- Cs3Au2I (C2/m, no. 12), C2/m ordering: HSE06 ρ 4.641 g/cm³, mean nearest-neighbour (NN) spacing 3.764 Å, lattice parameter a 9.300 Å, unit-cell parameter b 16.12 Å, c 9.311 Å, conventional unit cell angle β 109.5 deg
- Y2Sc2O (P4/mmm): r2SCAN lattice parameter a 5.087 Å, c 4.242 Å, ρ 4.292 g/cm³, mean nearest-neighbour (NN) spacing 2.528 Å, min. O–1NN distance 2.121 Å, maximum first-shell O–neighbour separation r_max 2.121 Å
- TiPdSi2 (P4/mmm, no. 123), +2% biaxial strain in (001), no Poisson relaxation: LDA density of states N(E) averaged over approximately E_F ± 0.2 eV 0.491 states/eV per atom, Fermi velocity averaged over the Fermi surface 4.204 10⁵ m/s, elastic strain energy 12.29 meV per atom, mean in-plane normal stress in the tension-positive convention 6.936 GPa
- Zn6S2Se3Te (Pm, no. 6): HSE06@PBE calculated bandgap energy 1.84 eV
- Ca2PI (P3m1): PBEsol static relative permittivity 9.6
- WMnFeZn (F-43m, no. 216): PBEsol elastic stiffness c12 211.2 GPa, elastic stiffness c44 155.4 GPa, largest atomic spin magnetic moment 0.634 μ_B, isotropic Poisson ratio (VRH) 0.309, v_L (polycrystal) 5.780 km s⁻¹, transverse elastic wave velocity in the polycrystal 3.042 km s⁻¹
- YLu5Ru4Ni2 (I4/mmm): r2SCAN+rVV10 atomic volume 18.0 Å³/atom
- bcc Fe (Im-3m), +1% biaxial strain in the (110) plane: r2SCAN density of states N(E) averaged over approximately E_F ± 0.2 eV 0.639 states/eV per atom, Fermi velocity averaged over the Fermi surface 5.062 10⁵ m/s, spin polarization P close to the Fermi level -65.28 %, largest atomic spin magnetic moment 2.822 μ_B; vs lab value: unstrained Fe (Im-3m): ordered moment = 2.18 μB (for Fe, net of 3d and 4s parts, neutron diffraction)
- NbCr6Ge6 (P6/mmm, no. 191): r2SCAN atomic volume 13.5 Å³/atom
- NbPtAg3Pd (C2/m, no. 12): HSE06 (remark: doubtful: it includes the strain energy of another functional's geometry) enthalpy of formation -0.08 eV/atom
- ordered Ba0.5Ca0.5Ta0.5Nb0.5O3 (F-43m, no. 216), with the lattice vectors of BaSrTaNbO6: LDA density of states N(E) averaged over approximately E_F ± 0.2 eV 0.247 states/eV per atom
- Si2H2Cl4 (P21/c, no. 14), at 4 gigapascals: BLYP+D3(BJ) atomic volume 18.1 Å³/atom